Computed values

Task: estimate the HSE06 hybrid DFT result for S3TeZn4 (R3m) (at 4 GPa).
Answer: theoretical Eg^dir 1.266 eV

Task: estimate the r2SCAN0 result for Al3InP4 (Amm2) (+2% biaxial strain in the (100) plane).
Answer: theoretical Eg^dir 2.877 eV

Task: estimate the rMGGAC result for Li3AsO4 (lithium arsenate) (P-43n) (+3% biaxial strain in the (001) plane).
Answer: theoretical Eg^dir 5.098 eV

Task: estimate the M11 result for BaCaCdSb2 (Cmc2_1).
Answer: theoretical Eg^dir 5.406 eV